First-principles data

Formula  System  Theory  Remark  Nuclear quadrupole coupling constant C_Q of ¹⁷O [MHz]  Electric field gradient asymmetry parameter
amorphous InGaZnO4  O atom (bonded to 1 In and 2 Ga; 2.76 Å from the defect) at interstitial H (charge +1; as a hydroxyl; nearest metals Ga at 2.4 Å, Ga at 2.5 Å, In at 2.5 Å, In at 2.6 Å and Zn at 3.3 Å)  DFT (r2SCAN)  such values missed their lab check; a learned potential made the glass  3.98  0.26